We ran RPBE on r2SCAN+rVV10 geometries on Sb adatom on suspended single-layer 1H-MoS$_{2}$ with a single Re_Mo substitution (remark: the same calculation in r2SCAN+rVV10 missed its lab check; may not be converged; a lower state that displaces an atom of the sheet isn't counted) and found that its E$_{sheet}$ + E$_{free}$ atom − E$_{sheet}$+atom at the most stable site is 0.37 eV and its ΔE at the most stable site, relative to an adatom on the defect-free sheet is -0.57 eV.

We ran RPBE on rescaled r2SCAN geometries on the Ag_Cu-H_i pair in Cu (copper) (space group Fm-3m, cubic) (108-site supercell, 4.00 Å apart, sharing 1 host neighbour, H beside 6 Cu) (remark: not checked against measurements) and found that its pair binding energy (positive when binding is favorable) is 0.000 eV.

We ran RPBE on rescaled r2SCAN geometries on the Mg_Al-O_i pair in Al (aluminium) (space group Fm-3m, cubic) (108-site supercell, 1.96 Å apart, sharing 3 host neighbours, O beside 3 Al) (remark: not checked against measurements; takes r2SCAN's k-mesh correction, which is too large for this functional) and found that its pair binding energy (positive when binding is favorable) is 0.214 eV.

We ran r2SCAN+rVV10 on single-atom Cu on a suspended graphene sheet with a 4O-substituted divacancy rim (remark: this method missed its lab check) and found that its E$_{sheet}$ + E$_{free}$ atom − E$_{sheet}$+atom at the most stable site is 0.85 eV, its saddle-point energy for passing through, measured from the free-atom limit is -0.30 eV, its energy of the Cu atom at its global minimum site, bulk Cu as reference is 3.29 eV, its formation energy of the pass-through transition state, referenced to bulk Cu is 3.84 eV, its ΔE at the most stable site, relative to an adatom on the defect-free sheet is -0.22 eV and its energy difference between the penetration transition state and an adatom on the pristine sheet, positive if the transition state is higher is 0.33 eV.

When free-standing h-BN monolayer with one hexagonal ring removed and its 6 rim atoms each terminated with one H, plus one Ir adatom is calculated with HSE06+rVV10 on r2SCAN+rVV10 geometries (remark: the same calculation in r2SCAN+rVV10 missed its lab check; a lower state that displaces an atom of the sheet isn't counted), the E$_{sheet}$ + E$_{free}$ atom − E$_{sheet}$+atom at the most stable site is 1.14 eV and the ΔE at the most stable site, relative to an adatom on the defect-free sheet is -0.24 eV.

We ran RPBE on r2SCAN+rVV10 geometries on Al adatom on free-standing 1H-MoS$_{2}$ monolayer with a MoS_6 vacancy, one Mo removed with all six nearest S (remark: the same calculation in r2SCAN+rVV10 missed its lab check; the empty opening is metastable) and found that its E$_{sheet}$ + E$_{free}$ atom − E$_{sheet}$+atom at the most stable site is 6.20 eV and its ΔE at the most stable site, relative to an adatom on the defect-free sheet is -5.20 eV.

We ran HSE06+rVV10 on r2SCAN+rVV10 geometries on one manganese atom on an unsupported, defect-free monolayer of 1H-WS$_{2}$ (remark: the same calculation in r2SCAN+rVV10 missed its lab check) and found that its E$_{sheet}$ + E$_{free}$ atom − E$_{sheet}$+atom at the most stable site is 0.33 eV and its saddle-point energy for passing through, measured from the free-atom limit is 3.03 eV.

When one scandium atom on an unsupported, defect-free monolayer of 1H-MoTe$_{2}$ is calculated with HSE06+rVV10 on r2SCAN+rVV10 geometries (remark: the same calculation in r2SCAN+rVV10 missed its lab check), the E$_{sheet}$ + E$_{free}$ atom − E$_{sheet}$+atom at the most stable site is 3.90 eV and the saddle-point energy for passing through, measured from the free-atom limit is -1.08 eV.

We ran rev-vdW-DF2 on r2SCAN+rVV10 geometries on a lone aluminum (Al) atom on free-standing pristine graphene, lattice stretched 6% in both in-plane directions (remark: the same calculation in r2SCAN+rVV10 missed its lab check) and found that its E$_{sheet}$ + E$_{free}$ atom − E$_{sheet}$+atom at the most stable site is 1.59 eV and its saddle-point energy for passing through, measured from the free-atom limit is 4.56 eV.

When single Zr atom on a freestanding h-BN sheet, one layer thick, with a divacancy is calculated with HSE06+rVV10 on r2SCAN+rVV10 geometries (remark: the same calculation in r2SCAN+rVV10 missed its lab check), the E$_{sheet}$ + E$_{free}$ atom − E$_{sheet}$+atom at the most stable site is 9.64 eV and the ΔE at the most stable site, relative to an adatom on the defect-free sheet is -8.53 eV.

When one Na atom on free-standing graphene with a divacancy whose 4 rim atoms are alternately substituted by N and O is calculated with HSE06+rVV10 on r2SCAN+rVV10 geometries (remark: the same calculation in r2SCAN+rVV10 missed its lab check), the E$_{sheet}$ + E$_{free}$ atom − E$_{sheet}$+atom at the most stable site is 2.63 eV, the saddle-point energy for passing through, measured from the free-atom limit is -1.59 eV, the ΔE at the most stable site, relative to an adatom on the defect-free sheet is -1.83 eV and the energy difference between the penetration transition state and an adatom on the pristine sheet, positive if the transition state is higher is -0.79 eV.

We ran HSE06+rVV10 on r2SCAN+rVV10 geometries on Cd adatom on free-standing 1L 1H-MoSe$_{2}$ with one V_Mo point defect (remark: the same calculation in r2SCAN+rVV10 missed its lab check) and found that its E$_{sheet}$ + E$_{free}$ atom − E$_{sheet}$+atom at the most stable site is 2.89 eV and its ΔE at the most stable site, relative to an adatom on the defect-free sheet is -2.62 eV.

We ran rev-vdW-DF2 on r2SCAN+rVV10 geometries on single Mn atom on freestanding graphene containing a V6 pore (one missing hexagon) (remark: the same calculation in r2SCAN+rVV10 missed its lab check) and found that its E$_{sheet}$ + E$_{free}$ atom − E$_{sheet}$+atom at the most stable site is 6.74 eV and its ΔE at the most stable site, relative to an adatom on the defect-free sheet is -6.54 eV.

When one yttrium atom on an unsupported 1H-phase WS$_{2}$ monolayer with one sulfur vacancy on the upper side is calculated with HSE06+rVV10 on r2SCAN+rVV10 geometries (remark: the same calculation in r2SCAN+rVV10 missed its lab check), the E$_{sheet}$ + E$_{free}$ atom − E$_{sheet}$+atom at the most stable site is 5.66 eV, the saddle-point energy for passing through, measured from the free-atom limit is 2.19 eV, the ΔE at the most stable site, relative to an adatom on the defect-free sheet is -3.82 eV and the energy difference between the penetration transition state and an adatom on the pristine sheet, positive if the transition state is higher is 4.03 eV.

We ran RPBE on r2SCAN+rVV10 geometries on one Ir atom on a free-standing graphene membrane with a F-terminated nanopore made by removing one six-membered ring, with 6 rim atoms bearing one F each (remark: the same calculation in r2SCAN+rVV10 missed its lab check; a lower state that displaces an atom of the sheet isn't counted) and found that its E$_{sheet}$ + E$_{free}$ atom − E$_{sheet}$+atom at the most stable site is 1.34 eV and its ΔE at the most stable site, relative to an adatom on the defect-free sheet is -0.69 eV.

We ran rev-vdW-DF2 on r2SCAN+rVV10 geometries on one molybdenum atom on free-standing monolayer 1H-WSe$_{2}$ with a vacancy of one tungsten and three of its selenium neighbours (cut from the upper face) (remark: the same calculation in r2SCAN+rVV10 missed its lab check) and found that its E$_{sheet}$ + E$_{free}$ atom − E$_{sheet}$+atom at the most stable site is 7.59 eV, its saddle-point energy for passing through, measured from the free-atom limit is -6.22 eV, its ΔE at the most stable site, relative to an adatom on the defect-free sheet is -6.77 eV and its energy difference between the penetration transition state and an adatom on the pristine sheet, positive if the transition state is higher is -5.39 eV.